Simulation summary

According to r2SCAN+rVV10, trigonal HfRuBr6 (hafnium ruthenium bromide) (P-31m, #162) has a G_H of 9.88 GPa, a VRH-averaged elastic modulus E of 24.65 GPa, an elastic modulus C11 of 24.97 GPa, an elastic modulus C12 of 6.27 GPa and an elastic modulus C13 of 7.57 GPa. At the MACE-MPA-0 (machine-learned potential) level, tetragonal Sc3CuO (scandium copper oxide) (P4/mbm, #127) shows a G_H of 58.73 GPa, a VRH-averaged elastic modulus E of 147.2 GPa, an elastic modulus C11 of 179.5 GPa, an elastic modulus C12 of 44.90 GPa, an elastic modulus C13 of 71.24 GPa and an elastic modulus C33 of 159.2 GPa. According to MACE-MPA-0 (machine-learned potential), CsIrS2 (R3m) has a G_H of 37.62 GPa, a VRH-averaged elastic modulus E of 95.32 GPa, an elastic modulus C11 of 137.4 GPa, an elastic modulus C12 of 46.62 GPa, an elastic modulus C13 of 33.34 GPa and an elastic modulus C33 of 116.2 GPa. According to SevenNet-l3i5 (machine-learned potential), tetragonal Rh-Pd-Bi compound RhPdBi (P4/nmm, #129) (remark: doubtful: the cell is unstable against strain in DFT) has a G_H of 22.04 GPa, a VRH-averaged elastic modulus E of 62.33 GPa, an elastic modulus C11 of 146.2 GPa, an elastic modulus C12 of 99.11 GPa, an elastic modulus C13 of 105.7 GPa and an elastic modulus C33 of 184.2 GPa.